First-principles data

formula, symmetry, system, functional, remark, surface energy [J/m²], experiment
niobium vanadium nitride (Nb3VN4), P-6m2, "(11-20) face, 5.8 Å thick layer", PBEsol, -, 2.8, -
L10 MgIn(110) surface, -, 14.0 Å thick layer, PBEsol, doubtful: it includes the strain energy of another functional's geometry, 0.7, -
intermetallic WMo3(010) surface, Immm, 4.4 Å thick layer, r2SCAN, doubtful: it includes the strain energy of another functional's geometry, 3.0, -
ZnSnO3, C2/m, "(100) surface, 18.9 Å film", rigid-ion Morse (force field), -, 1.0, -
CdBe4Se5, I-4m2, "(100) surface, 7.4 Å film", PBEsol, -, 0.5, -
FeTeS, P21/c, "(010) surface, 5.9 Å film", MACE-MPA-0 (machine-learned potential), -, 0.3, -
dhcp cobalt(0001) surface, -, 6.0 Å thick layer, PBEsol, -, 2.5, Co (Fm-3m): mean surface energy = 1.95 J/m² (solid at melting point)
titanium monosilicide(100) surface, Cmmm, 7.3 Å thick layer, vdW-DF-cx, doubtful: it includes the strain energy of another functional's geometry, 2.0, -
platinum palladium germanide (PtPdGe2), Pmn2_1, "(100) face, 3.6 Å thick layer", PBEsol, -, 1.0, -
chalcopyrite zinc silicon arsenide(110) surface, I-42d, 5.9 Å thick layer, PBE, doubtful: it includes the strain energy of another functional's geometry, 0.7, -
Ag2PAs2Br, Pmn21, "(100) surface, 5.6 Å film", PBE, "doubtful: the cells may differ in a second way, such as a distortion that only some of them made, so their differences needn't come from the stated change", 0.1, -
WMoC, R3m, "(11-20) surface, 7.5 Å film", PBE, -, 3.2, -
titanium niobium nitride (TiNbN2), P-6m2, "(11-20) face, 4.4 Å thick layer", PBE, doubtful: it includes the strain energy of another functional's geometry, 2.8, -
vacancy-ordered double perovskite cesium tellurium iodide(111) surface, -, 20.1 Å thick layer, PW91, doubtful: it includes the strain energy of another functional's geometry, 0.0, -
magnesium zinc oxide (Mg4ZnO5), I4/m, "(110) face, 14.2 Å thick layer", SevenNet-l3i5 (machine-learned potential), -, 1.5, -
intermetallic WMo(001) surface, Pmmm, 6.7 Å thick layer, EAM (force field), -, 2.4, -
C1 Hf1 Mo1 N1(11-20) surface, P3m1, 7.5 Å thick layer, PBE, -, 2.5, -
C54 titanium disilicide(010) surface, Fddd, 10.3 Å thick layer, PBEsol, doubtful: it includes the strain energy of another functional's geometry, 2.2, -
Li4 S1 Se1(11-20) surface, R-3m, 6.2 Å thick layer, revTPSS, doubtful: it includes the strain energy of another functional's geometry, 0.5, -
intermetallic CoCu(11-20) surface, P-6m2, 3.7 Å thick layer, r2SCAN, doubtful: it includes the strain energy of another functional's geometry, 2.2, -
indium antimonide(110) surface, -, 11.6 Å thick layer, PBE, -, 0.4, -
Ta2GaAl, Pmmm, "(110) surface, 11.6 Å film", SevenNet-0 (machine-learned potential), -, 1.6, -
GaAlN2, Pmn21, "(100) surface, 4.8 Å film", PET-OMAD-S+D3(BJ) (machine-learned potential), -, 2.6, -
hafnium titanium silicide (HfTiSi4), F222, "(110) face, 8.5 Å thick layer", PW91, doubtful: it includes the strain energy of another functional's geometry, 2.0, -
Cd1 Hg1 S1 Se1(11-20) surface, R3m, 6.5 Å thick layer, PBE, -, 0.2, -
FeCoNi, Imm2, "(100) surface, 6.2 Å film", RPBE, doubtful: it includes the strain energy of another functional's geometry, 2.3, -
O1 S1 Sr2(11-20) surface, R-3m, 4.0 Å thick layer, LDA, -, 0.8, -
As3 B1 In2(100) surface, Imm2, 5.9 Å thick layer, RPBE, doubtful: it includes the strain energy of another functional's geometry, 0.3, -
As1 Ga1 In1 P1(11-20) surface, P3m1, 4.1 Å thick layer, PBEsol, -, 0.4, -
cesium lithium chloride (CsLi2Cl3), Cmcm, "(110) face, 21.9 Å thick layer", PBEsol, -, 0.1, -
cuprite (copper(I) oxide), -, "(111) face, 7.3 Å thick layer", MACE-MPA-0+D3(BJ) (machine-learned potential), -, 1.2, -
intermetallic Al2Cu(010) surface, Cmcm, 17.5 Å thick layer, PBEsol, -, 1.3, -